Computed values

orthorhombic ErOsIr in Imma, #74 by r²SCAN → volume 18 Å³/atom
Fm-3m Al(111) on Pbca HfO2(011) by r2SCAN+rVV10 with HSE06 band edges (remark: this method failed a lab check: a barrier's change between two metals on one substrate) → electron barrier 1.65 eV, hole barrier 4.35 eV; vs experiment: Al on HfO2: Schottky barrier for electrons = 2.3 eV (film, zero-field, Al/HfO2/SiO2/Si stack, internal photoemission)
Fm-3m NaCl(100) on Im-3 IrP3(100) by r2SCAN+rVV10 with HSE06 band edges → valence offset (film less substrate) -2.71 eV, conduction offset (film less substrate) 3.28 eV
SrF2(111) on top of Ba2ZrS4(001) by r2SCAN+rVV10 with HSE06 band edges → valence offset (film less substrate) -4.46 eV, conduction offset (film less substrate) 3.25 eV
BaSnO3(100) covered by Ti(10-10) by r2SCAN+rVV10 → shortest distance across 1.87 Å
Pm-3m SrMg(110) on F-43m ZnS(110) by r2SCAN+rVV10 with HSE06 band edges (remark: this method failed a lab check: a barrier's change between two metals on one substrate) → electron barrier 1.36 eV, hole barrier 2.05 eV
monoclinic Zn20O19 in Pm, #6 by r²SCAN → net magnetic moment 0.0 μB/atom
Cu3NbS4(110) covered by KH(110), coincidence cell 2 by r2SCAN+rVV10 → shortest distance across 1.51 Å
tetragonal Ir4Zn2GaAl in P4/mmm, #123 by r2SCAN+rVV10 → work of adhesion to Cu(111) by r2SCAN+rVV10 3.84 J/m²
amorphous Al0.9Y0.1O1.5 in contact with 4H-SiC by r²SCAN (remark: a learned potential made the glass) → insulator density 3.18 g/cm³, insulator's optical permittivity 2.76
Fm-3m GeTe(111) on I-42d AgGaTe2(101) by r2SCAN+rVV10 → work of separation 0.376 J/m², shortest distance across 2.57 Å, interface dipole -0.146 eV
Im-3m Nb(110) on P63mc AlN(10-10) by r2SCAN+rVV10 → shortest distance across 2.13 Å, interface dipole 0.944 eV
Ta2O5(110) covered by SiO2(001) [P41212], coincidence cell 2 by r2SCAN+rVV10 → work of separation 2.24 J/m², shortest distance across 1.66 Å, interface dipole 2.52 eV
MgO(100) covered by YH2(110) by r2SCAN+rVV10 → shortest distance across 2.42 Å, interface dipole 0.227 eV
tetragonal ErTaIr6 in P4/mmm, #123 by r²SCAN → energy above competing phases 52 meV/atom, states at Fermi level 0.68 per eV per atom
AgScO2(01-12) on top of tetragonal BaTiO3(100) by r2SCAN+rVV10 with HSE06 band edges → valence offset (film less substrate) 1.16 eV, conduction offset (film less substrate) 1.40 eV
trigonal CsK2YNb2O8(0001) slab in P-3m1, #164 by r²SCAN → ionization energy 6.3 eV
Si(100) covered by SmRh(100) by r2SCAN+rVV10 (remark: this method failed a lab check: work of separation) → work of separation 3.93 J/m²
Cu2CdSnTe4(101) covered by Sb(0001) by r2SCAN+rVV10 (remark: this method failed a lab check: work of separation) → work of separation 0.477 J/m²
Fm-3m NiSi2(111) on R3m InGaZnO4(11-20) by r2SCAN+rVV10 (remark: this method failed a lab check: work of separation) → work of separation 1.60 J/m²
In0.25Ga0.75N/AlN heterostructure on a (0001) GaN substrate by HSE06 with spin–orbit coupling → electron barrier from the first layer into the second 2.02 eV, theoretical first layer's gap 2.30 eV, theoretical second layer's gap 5.08 eV
MgI2(0001) covered by FeAl6(111) by r2SCAN+rVV10 (remark: this method failed a lab check: work of separation) → work of separation 0.222 J/m²
D022 ZrAl3 in I4/mmm, temperature: 1200 by PET-MAD → difference between the largest and the smallest expansion along the cell's axes, from 300 K to 1200 K, in dynamics under a universal potential 3.7 10⁻⁶/K
cubic CdSe(110) covered by NaCl(110), coincidence cell 2 by r2SCAN+rVV10 → work of separation 0.261 J/m², shortest distance across 2.71 Å, interface dipole -0.639 eV
In0.125Ga0.875As0.1875Sb0.8125/In0.25Al0.375Ga0.375As0.25Sb0.75 on GaSb(001) by HSE06 with spin–orbit coupling → electron barrier from the first layer into the second 0.263 eV, hole barrier from the first layer into the second 0.193 eV, theoretical first layer's gap 0.355 eV, theoretical second layer's gap 0.811 eV
Pca21 HfO2(100) on P63mc CdS(11-20) by r2SCAN+rVV10 → work of separation 0.506 J/m², shortest distance across 2.27 Å, interface dipole -0.525 eV
Fd-3m TiW(111) [bcc (111)] on R-3m CdCl2(0001) by r2SCAN+rVV10 with HSE06 band edges (remark: this method failed a lab check: a barrier's change between two metals on one substrate) → electron barrier -0.0625 eV, hole barrier 4.92 eV
PtSi3/amorphous HfO2 interface by r²SCAN (remark: a learned potential made the glass; this method failed a lab check: effective work function on HfO₂) → effective work function 3.80 eV
single-layer α-In2Se3 (tetrahedral In down) contacted by Td-MoTe2 by r2SCAN+rVV10 with HSE06 band edges (remark: this method failed a lab check: a barrier's change between two contacts, against spectra) → electron barrier 0.760 eV, hole barrier 0.778 eV
amorphous Sr2Ta2O7 in contact with GaN by dielectric-dependent PBE0 (remark: a learned potential made the glass) → theoretical insulator gap 6.27 eV
AlAs(110) on top of Ba3As14(010) by r2SCAN+rVV10 with HSE06 band edges → valence offset (film less substrate) -0.334 eV, conduction offset (film less substrate) -0.112 eV
RbBr(100) covered by Au(111) by r2SCAN+rVV10 → shortest distance across 3.21 Å, interface dipole 1.31 eV